{"formula": "gas-phase reaction Al(acac)Cl2 → Al(CH3C(O)CHC(CH2)O)Cl2 + H", "case": "acac: acetylacetonate", "xc": "a collision-limit estimate on PBE0-D3(BJ) with Lindemann falloff", "remark": "not checked against measurements", "log10(k_max / s⁻¹) at 300 °C in 100 Pa N2, with k_max an upper bound on the rate constant": -17.5}
{"formula": "SiOCH, modeled as methylated amorphous SiO2 with 2.8 Si-CH3 and 1.4 OH per nm²", "case": "tris(dimethylamino)(methyl)silane adsorbed, in-plane cell area 1.45 nm²", "xc": "transition-state theory on optB88-vdW//r2SCAN+rVV10", "remark": "not checked against measurements; one patch of a glass that a learned potential made; the slab may have a lower form", "molecular desorption activation energy from the local Arrhenius slope at 250 °C [eV]": 0.98, "common logarithm of k_des in s⁻¹ for the molecularly adsorbed species leaving intact at 150 °C": 6.8, "common logarithm of k_des in s⁻¹ for the molecularly adsorbed species leaving intact at 250 °C": 9.0, "common logarithm of k_des in s⁻¹ for the molecularly adsorbed species leaving intact at 350 °C": 10.5, "common logarithm of k_des in s⁻¹ for the molecularly adsorbed species leaving intact at 450 °C": 11.6}
{"formula": "interstitial oxygen near the interface between amorphous SiO2 and the underlying amorphous InGaZnO4", "case": "in a-InGaZnO4, 6.2 Å from interface 2, bonded to 1 In, 1 O and 1 Zn for q = +2, to 2 Ga, 1 In and 1 Zn for q = -2", "xc": "TASK", "remark": "one site in one model; shallow levels aren't counted; includes a wider rearrangement of the stack; the defect moves or rebonds away from this site; its depth differs with its charge", "stable charge state at the VBM of amorphous InGaZnO4 [e]": 2, "stable defect charge for the Fermi level at the bottom of the conduction band of amorphous InGaZnO4 [e]": -2}
{"formula": "rutile TiO2 with 1 Al for Ti and 1 V for Ti in 8 formula units", "case": "lowest arrangement found, stress-free, space group P1, the ideal rutile cell's axes a ≤ b", "xc": "LDA", "remark": "the same calculation in PBEsol on the r2SCAN+rVV10 structure missed its lab check", "clamped-ion permittivity ε_∞,a": 6.72, "optical dielectric constant along the b axis": 6.83, "ε_∞ (E ∥ c)": 7.85}
{"formula": "In-Sn-O in the amorphous phase, cation composition In:Sn = 5:1", "xc": "HSE06", "remark": "a learned potential made the glass; not checked against measurements", "relative contribution of In orbitals to the bottom conduction state [%]": 40, "relative contribution of Sn orbitals to the bottom conduction state [%]": 7, "relative contribution of O orbitals to the bottom conduction state [%]": 53}
{"formula": "gas-phase reaction Zr(NMe2)4(NH3) → Zr(NMe2)4 + NH3", "xc": "PBE0-D3(BJ)", "R(Zr-N_LG) in the reactant, LG = leaving group [Å]": 2.551, "total WMBO to the leaving ligand": 0.23, "reciprocal of the compliance constant of the bond that breaks [N/m]": 50, "net Bader charge on the leaving group in the reactant [e]": 0.04, "electronic dissociation energy to unrelaxed fragments [kJ mol⁻¹]": 73}
{"formula": "Si(100)-(2×1), with one OH and one H on each dimer, and every OH on the same side of the row", "case": "F atom (in C4F5; bonded to C; F-C 1.36 Å) of reacted hexafluorobutadiene (split into C4F5 (on Si) and F (on Si)), coverage 0.85 per nm²", "xc": "PBEsol ΔSCF on r2SCAN+rVV10 geometries", "remark": "its lab check passed, but had no case like this; other products may be lower", "F 1s core-electron binding energy (CEBE) from the adsorbate-free substrate's vacuum level on a scale anchored to one measured line [eV]": 691.69}
{"formula": "reaction [Cu(H2O)6]²⁺ + C3H5O3⁻ ⇌ [Cu(C3H5O3)(H2O)4]⁺ + 2 H2O in aqueous solution", "case": "ligand, in any protonation state: L-lactate", "xc": "r2SCAN-D4/SMD//B3LYP-D4 with no outer waters", "remark": "the same calculation in ωB97M-V/SMD missed its lab check; the method's mean absolute error on like measurements is 8.8 log units", "binding constant expressed as log10 K at 25 °C": 9.4}
{"formula": "amorphous InGaZnO4 (cooled at 270 K/ps)", "case": "Ga atom (neighbours O at 1.81, 1.89, 2.01 and 2.15 Å; H at 1.67 Å; nearest metal Zn at 3.11 Å; 1.67 Å from the defect) at an O vacancy holding one H (charge -1; as H on metal; the missing O was bonded to 1 In and 2 Ga; nearest metals Ga at 1.7 Å, Ga at 1.8 Å, In at 2.5 Å, Ga at 3.4 Å and Zn at 3.4 Å)", "xc": "r2SCAN ΔSCF", "remark": "not checked against measurements; a learned potential made the glass; metals trap two of the electrons, and in HSE06 such forms are almost never as stable as charge +1; includes a lasting rearrangement of the glass; without the cell's charged background, about 0.2 eV higher per unit of positive charge", "Ga 2p BE shift vs. mean Ga BE of the defect-free film [eV]": 0.11}
{"formula": "a-In–Ga–Zn–O with cation ratio In:Ga:Zn = 10:1:1", "case": "In atom (bonded to 5 O at 2.03 to 2.19 Å), melt-quench model no. 2, without defects", "xc": "HSE06 on r2SCAN geometries", "remark": "such values missed their lab check, which had only other elements; a learned potential made the glass", "¹¹⁵In C_Q [MHz]": 391}
{"formula": "excess Bi atom in non-crystalline Pd78Cu6Si16", "case": "relaxed from the largest voids, site-averaged", "xc": "PBEsol on r2SCAN geometries", "remark": "not checked against measurements; a learned potential made the glass", "E_sol vs. bulk Bi [eV]": -0.13, "E_sol at the TS of the minimum-barrier hop (vs. bulk Bi) [eV]": 1.04}
{"formula": "TiN(111), with a full layer of NH in the places of the next N", "case": "reaction N-H* + Hf(NMe2)4 → N-Hf(NMe2)3* + HNMe2 (first ligand exchange), 0.93 nm² cell", "xc": "rev-vdW-DF2//r2SCAN+rVV10", "remark": "r2SCAN+rVV10 missed its lab check on barriers; crowded by its periodic images", "E_a (relative to the adsorbed state) [eV]": 0.79, "E_TS relative to separated reactants [eV]": 0.02, "reverse barrier from the adsorbed products [eV]": 0.04}